First-principles data

crystal & symmetry & functional & remark & result \\
\hline
InLuMg$_2$Y$_2$ & P-3m1 & hybrid DFT (HSE06) & without LO-TO splitting & top zone-centre optical mode 240 1/cm \\
Nb$_5$Zn & Cmmm & HSE03 & - & DOS near E$_F$ (about ±0.4 eV) 0.870 states/eV per atom; Hill shear modulus 49.32 GPa; modulus of elasticity (Hill average) 134.8 GPa; maximum phonon frequency at Γ (simulation cell) 235.7 1/cm; Hill-averaged Poisson ratio 0.367; v$_L$ (polycrystal) 5.261 km s⁻¹ \\